First-principles data

Within PBE, Fe2PtPd [P4/mmm] (-3% biaxial strain in the (100) plane, other dimensions held) is found to have a density of states within about 0.2 eV of the Fermi energy of 0.590 states/eV per atom, a ⟨v_F⟩ of 4.373 10⁵ m/s, a spin polarization near the Fermi level of -37.47 %, a maximum local spin moment of 2.835 Bohr magnetons, a strain energy E_s of 34.98 meV/atom and a mean biaxial stress (tension positive) of -14.70 GPa.
SnWSeTe₃ [P3m1] was studied in r²SCAN+rVV10, where its density of states within about 0.2 eV of the Fermi energy equals 0.364 states/eV per atom.